crystal  space group  method  mean atomic volume [Å^3/atom]
SrPbTe2  P-31m  N12  35.9